Ta2NbV3N6 (P-6), neutral vacant vanadium site (Va_V) (3-fold site), 36-atom cell; r²SCAN+D3(BJ)-ATM; density of states within about 0.4 eV of the Fermi level 0.269 states/eV per atom
Hf2Ge (I4/mcm), Bi substituting for Hf, 1 in 16; MS0; density of states within about 0.4 eV of the Fermi level 0.438 states/eV per atom